Simulation summary

tetragonal Cu4Zn(110) (I4/m, no. 87), d_slab = 8.2 Å / revPBE / electronic density of states near the Fermi level (within about 0.2 eV) 0.306 states/eV per atom
orthorhombic FeCoAs2(010) (Pmn2_1, no. 31), d_slab = 10.4 Å / DFT-PBEsol (remark: doubtful) / electronic density of states near the Fermi level (within about 0.2 eV) 0.968 states/eV per atom
3C-Ag(111), d_slab = 7.0 Å / WC / electronic density of states near the Fermi level (within about 0.2 eV) 0.301 states/eV per atom
trigonal HfNbN2 (P-3m1, no. 164) / DFT-r2SCAN / electronic density of states near the Fermi level (within about 0.2 eV) 0.237 states/eV per atom
cubic LiMg2Ag(110) (Fm-3m, no. 225), d_slab = 7.1 Å / r²SCAN+rVV10 / electronic density of states near the Fermi level (within about 0.2 eV) 0.502 states/eV per atom
orthorhombic LaTe3 (Cmcm, no. 63) / PBEsol+D3(BJ) / electronic density of states near the Fermi level (within about 0.2 eV) 0.257 states/eV per atom
beta-LiAl(110), d_slab = 11.2 Å / WC / electronic density of states near the Fermi level (within about 0.2 eV) 0.244 states/eV per atom
orthorhombic CaBi2(001) (Cmcm, no. 63), d_slab = 4.5 Å / DFT-PBEsol / electronic density of states near the Fermi level (within about 0.2 eV) 0.823 states/eV per atom
orthorhombic Ta2NbCN2 (Amm2, no. 38) / DFT-r2SCAN / electronic density of states near the Fermi level (within about 0.2 eV) 0.215 states/eV per atom
rhombohedral PtAu(10-10) (R-3m, no. 166), d_slab = 6.5 Å / DFT-PBE / electronic density of states near the Fermi level (within about 0.2 eV) 0.878 states/eV per atom
NbWSi4, (010) film, ~12 Å slab cut parallel to {001} of the tetragonal parent structure, with As occupying the outermost Si sites / DFT-r2SCAN / electronic density of states near the Fermi level (within about 0.2 eV) 0.348 states/eV per atom
C54-TiSi2(100), d_slab = 4.8 Å / DFT-r2SCAN / electronic density of states near the Fermi level (within about 0.2 eV) 0.560 states/eV per atom